With PBEsol, we obtain for Al3Ta3N8 (Pm) (+1.5% biaxial strain in the (001) plane, other dimensions held) a hole effective mass (harmonic mean over directions) of 1.340 mₑ, a total energy per atom referenced to zero strain of 5.381 meV per atom and an average in-plane stress (σxx + σyy)/2 (tensile > 0) of 4.347 GPa.

Calculations on an ultrathin sheet of In2SeS with r2SCAN yield a hole effective mass (harmonic mean over directions) of 4.472 mₑ.

With PBEsol, we obtain for trigonal lithium strontium orthosilicate (P3121) (+3.38% shear strain between [11-20] and [1-100]) (remark: doubtful) a hole effective mass (harmonic mean over directions) of 3.167 mₑ.

Calculations on In2Si2O7 (C2/m) (on the lattice of Y2Si2O7) with SCAN (remark: doubtful) yield a hole effective mass (harmonic mean over directions) of 4.289 mₑ.

With PBEsol, we obtain for GeSiO4 (Cc) (+1.6% biaxial strain in the (001) plane, other dimensions held) (remark: doubtful) a hole effective mass (harmonic mean over directions) of 3.492 mₑ.

Calculations on trigonal HfSiC2 (P3m1) with PBE yield a hole effective mass (harmonic mean over directions) of 0.845 mₑ, a Hill shear modulus of 48.29 GPa, a VRH-averaged elastic modulus E of 131.9 GPa, a C11 of 283.9 GPa and a C12 of 92.90 GPa.

Calculations on orthorhombic HfZr2TiO8 (Pmm2) with mBJ (remark: doubtful) yield a hole effective mass (harmonic mean over directions) of 1.628 mₑ.

With PBE, we obtain for CsH2SbO4 (P21) (remark: doubtful) a hole effective mass (harmonic mean over directions) of 8.175 mₑ.

With LDA, we obtain for rhombohedral GeSi7 (R3m) (-2% biaxial strain in the (0001) plane) (remark: doubtful: the gap is so narrow that the bands may be inverted) a hole effective mass (harmonic mean over directions) of 0.208 mₑ.

With rSCAN, we obtain for HfSn2GeO8 (Cm) (remark: doubtful) a hole effective mass (harmonic mean over directions) of 5.744 mₑ.

Calculations on LiAgTa2O6 (R3) with PBEsol (remark: doubtful) yield a hole effective mass (harmonic mean over directions) of 1.837 mₑ.

With r2SCAN, we obtain for norsethite BaMgC2O6 (R-3m) (+1.5% biaxial strain in the (10-10) plane) a hole effective mass (harmonic mean over directions) of 1.880 mₑ.

With MS2, we obtain for orthorhombic Pb2TiSnO6 (Amm2) (+4.5% shear strain between [001] and [010]) (remark: doubtful) a hole effective mass (harmonic mean over directions) of 0.710 mₑ.

With PW91, we obtain for In3AlP2As2 (Cm) a hole effective mass (harmonic mean over directions) of 0.117 mₑ.

With PBEsol, we obtain for tetragonal Li4Zr2SiGeO10 (P-4m2) (remark: doubtful) a hole effective mass (harmonic mean over directions) of 1.304 mₑ.

With vdW-DF2, we obtain for monoclinic YInB2N4 (Cm) (remark: doubtful) a hole effective mass (harmonic mean over directions) of 1.351 mₑ.

With PBE, we obtain for rhombohedral Ga3AlP4 (R3m) a hole effective mass (harmonic mean over directions) of 0.255 mₑ.

Calculations on tetragonal Sr3Hf2ZrO9 (P4/mmm) (+3% biaxial strain in the (001) plane) with optB88-vdW (remark: doubtful) yield a hole effective mass (harmonic mean over directions) of 1.290 mₑ.

Calculations on SrV2O6 (Fm-3m) with r2SCAN (remark: doubtful: the gap is so narrow that the bands may be inverted) yield a hole effective mass (harmonic mean over directions) of 1.125 mₑ.

With LDA, we obtain for tetragonal HgBrI (P-4m2) a hole effective mass (harmonic mean over directions) of 0.408 mₑ.

With LDA, we obtain for CdBe3F8 (C2/m) a hole effective mass (harmonic mean over directions) of 2.949 mₑ.

With WC, we obtain for trigonal MgZnO2 (P3m1) a hole effective mass (harmonic mean over directions) of 0.796 mₑ.

Calculations on elpasolite-type Cs2AgInF6 (+3% uniaxial strain along [001], other dimensions held) with PBE (remark: doubtful) yield a hole effective mass (harmonic mean over directions) of 1.899 mₑ.

With PBE, we obtain for Rb3NbSe4 (I-42m) (at 1.5 GPa) a hole effective mass (harmonic mean over directions) of 2.383 mₑ.